scission of surface-bound CH2CO into surface-bound CH2 and CO on Mo(111) | rev-vdW-DF2 (remark: not checked against measurements) | ΔE_r (each adsorbed species calculated separately) 0.04 eV
bare Ru(0001), reaction AlMe3 → C3H8Al* + H* (by C-H scission; AlMe3 = trimethylaluminium) at a full inhibitor layer of acetic acid (bound by AcOH → C2H3O2* + ½ H2; 7.6 per nm²), less one molecule per cell,, 1.57 nm² cell | r2SCAN+rVV10 (remark: not checked against measurements; the inhibitors move aside, over an unknown barrier) | energy change of reaction from isolated reactants to adsorbed products -1.17 eV